Within PBE+D3(BJ), substitutional I on the Se site in Sn2S3Se in Pmc21, no. 26 (1 in 4) is found to have a unit-cell edge length a of 3.733 Å, a cell length b of 6.463 Å, a c-axis lattice parameter of 12.03 Å, an average distance from the dopant site to its 3 nearest neighbors of 3.020 Å and an atomic volume change ΔΩ/Ω0 of 3.179 %.
Na substituting for Li (site 1 of 2) in Li2TaNbO6 in R3 (1 in 8) was studied in PBEsol, where its calculated largest gap near EF equals 3.328 eV and its calculated energy separation between the highest filled and lowest empty states equals 3.328 eV.
The (010) surface of FeCoB2 in Amm2 (5.7 Å film) was studied in PBE, where its vacuum work function equals 4.73 eV.
Within B3LYP, the neutral Al vacancy in LiAlS2 (lithium aluminum disulfide) in P3m1, no. 156 (36-atom cell) (remark: doubtful: differences from other cells or methods may come from unequal k-meshes, smearings or other settings) is found to have a cell spin magnetic moment of 3 Bohr magnetons and a largest local spin magnetic moment μ_spin of 0.683 Bohr magnetons.